[r²SCAN+rVV10 shifted to the HSE06 gap] orthorhombic SrLaAgTe2Se (#63): calculated absorption threshold measured from the band-gap energy = 0.54 eV, direct optical absorption onset E_onset at 10 μm⁻¹ = 2.73 eV, α at 589 nm (direct transitions only) = 0.53 per μm, η_max of an ideal 0.5 μm thick solar cell (direct transitions only) = 14.2 %